monoclinic hafnium oxide, complex of H at an interstitial site and H at an interstitial site, spin state with total moment 0 μB for defect charge 0 and 1 μB for defect charge -1 | HSE06 (remark: one charge is never the lowest (negative U); from an extrapolated curve; such values missed their lab check) | lattice relaxation energy in charge state -1, starting from the relaxed structure of charge state 0 1.13 eV